m-hafnium(IV) oxide, Nb-N pair (Nb_Hf–Nᵢ), charge 0, on the O site with 3 Hf at 2.04 to 2.14 Å, atom: Nb with 7 O at 1.98 to 2.31 Å and 1 N at 2.02 Å, part of the defect
functional: HSE06 ΔSCF on r2SCAN geometries
remark: such values missed their lab check, which had only other elements
Nb 3d binding energy minus that of niobium substituting for hafnium in charge state +1: -0.93 eV

fluorinated (1̄11) surface of monoclinic HfO₂ with 18.3 F atoms per nm², reaction Hf(tfac)2* + F* + Htfac(g) → Hf(tfac)3* + HF(g) (tfac = trifluoroacetylacetonate) at a top Hf atom (originally bonded to 6 F; already out on the surface, 6.3 Å from its lattice site), for a reconstructed variant of the surface, lateral cell area 1.31 nm²
functional: rev-vdW-DF2//r2SCAN+rVV10
remark: not checked against measurements; a state may be metastable; crowded by its periodic images; the surface has many rebuilt forms, and lower ones may exist; the surface is metastable, as it has a lower form
reaction energy of the ligand's uptake: 0.66 eV

Hf(N(CH₃)₂)4(NH₃)* ⟶ Hf(N(CH₃)₂)4* + NH₃* at the Hf/N-terminated HfN(100) surface
functional: rev-vdW-DF2
remark: this method puts whole depositions too far uphill
surface reaction energy ΔE, each adsorbate in its own cell: -0.79 eV

cubic Y2O3 (Ia-3), Ca on Y's site next to F on O's site, charge -1, spin 1/2, on the Y site with 6 O at a mean 2.28 Å, about C1 symmetry, nucleus: O with 4 Y at 2.21 to 2.28 Å, 2.25 Å from the atom with the most spin
functional: PBEsol on HSE06 geometries
isotropic part of the ¹⁷O hyperfine tensor: -12.4 MHz
¹⁷O anisotropic HFCC A_aniso (A∥ = A_iso + 2A_aniso): -2.97 MHz
net spin within the atom's Voronoi cell: 0.060 electrons